At the PBEsol ΔSCF on r2SCAN geometries level, v_O–v_O in alpha-Al₂O₃ (charge +2, atom: Al with 4 O at 1.82 to 1.96 Å, 1.9 Å from the defect) (remark: such values missed their lab check, which had only other elements) shows an Al 2p binding energy shift with respect to the pristine bulk of 0.23 eV.
At the HSE06 ΔSCF on r2SCAN geometries level, B on Al's site next to a vacancy of N in wurtzite AlN in P63mc (charge +1, atom: Al with 3 N at 1.88 to 1.90 Å, 1.9 Å from the defect) (remark: such values missed their lab check, which had only other elements) shows an Al 2p binding energy shift with respect to the pristine bulk of 0.42 eV.